{"formula": "B₂Co₃Y", "sg": "P6/mmm", "xc": "r2SCANh", "m_spin(Co) [μ_B]": 0.98}
{"formula": "spinel CoCr₂O₄", "xc": "vdW-DF-cx", "m_spin(Co) [μ_B]": 2.19, "m_spin(Cr) [μ_B]": 2.28}